DFT results

Task: estimate the optB88-vdW result for the V<sub>Zn</sub><sup>0</sup> defect (site 2 of 3) in Ag<sub>6</sub>Zn<sub>6</sub>Sn (C2/m, monoclinic) (26-atom cell, from the pure elements) (remark: doubtful: it includes the strain energy of another functional's geometry).
Answer: formation energy 0.2 eV

Task: estimate the r²SCAN+SOC result for a neutral C interstitial in Ba2AgCu (P-1) (32-atom cell, from the pure elements) (remark: doubtful: it includes the strain energy of another functional's geometry).
Answer: formation energy 1.3 eV

Task: estimate the TPSS result for the V<sub>Hf</sub><sup>0</sup> defect in HfTi<sub>3</sub>Zn<sub>4</sub> (P4/mmm, tetragonal) (32-atom cell, from the pure elements) (remark: doubtful: it includes the strain energy of another functional's geometry).
Answer: formation energy 2.3 eV

Task: estimate the r²SCAN result for the V<sub>Sn</sub><sup>0</sup> defect (site 1 of 4) in Sn<sub>4</sub>Ge<sub>4</sub>SeTe<sub>7</sub> (P1, triclinic) (32-atom cell, from the pure elements).
Answer: formation energy 0.6 eV

Task: estimate the HSE result for a neutral Zn interstitial in SrZn3Sb3 (R-3) (28-atom cell, from the pure elements) (remark: doubtful: it includes the strain energy of another functional's geometry).
Answer: formation energy -0.8 eV

Q: What does optB86b-vdW give for the Al<sub>Ga</sub><sup>0</sup> defect in GaAlS<sub>3</sub> (Pnma, orthorhombic) (40-atom cell, from the pure elements) (remark: doubtful: it includes the strain energy of another functional's geometry)?
A: The formation energy is -1.1 eV.

Q: What does r²SCAN+D3(BJ)-ATM give for the I<sub>Cl</sub><sup>0</sup> defect in Y<sub>2</sub>H<sub>2</sub>ClI<sub>3</sub> (P3m1, trigonal) (32-atom cell, from the pure elements)?
A: The formation energy is 1.0 eV.

Q: What does GGA-PBEsol give for the Ru<sub>Cu</sub><sup>0</sup> defect (site 3 of 3) in Ti<sub>6</sub>RuCu<sub>5</sub> (Cm, monoclinic) (36-atom cell, from the pure elements)?
A: The formation energy is 0.0 eV.

Q: What does r²SCAN give for the N<sub>i</sub><sup>0</sup> defect in La<sub>2</sub>Ag<sub>2</sub>SiSn (P3m1, trigonal) (24-atom cell, from the pure elements) (remark: doubtful: it includes the strain energy of another functional's geometry)?
A: The formation energy is -1.1 eV.

Task: estimate the r²SCAN+SOC result for the La<sub>Pd</sub><sup>0</sup> defect (site 1 of 3) in La<sub>2</sub>PtPd<sub>5</sub> (Pbam, orthorhombic) (32-atom cell, from the pure elements) (remark: doubtful: it includes the strain energy of another functional's geometry).
Answer: formation energy 1.3 eV

Q: What does MACE-MPA-0 (machine-learned potential) give for the V<sub>Ge</sub><sup>0</sup> defect (6-fold site) in TiNbGe (P-62m, hexagonal) (27-atom cell, from the pure elements)?
A: The formation energy is 2.8 eV.

Task: estimate the GGA-PBEsol result for the Ar<sub>i</sub><sup>0</sup> defect in SrCa<sub>8</sub>Sb<sub>6</sub> (R-3, rhombohedral) (30-atom cell, from the pure elements) (remark: doubtful: it relaxed to a cell whose proportions differ from the given one's by over 8%).
Answer: formation energy 1.1 eV